At the HSE06 hybrid DFT level, the (110) face of Cd2OTe (I-42d) (6.1 Å thick film) shows a calculated band gap of 1.68 eV.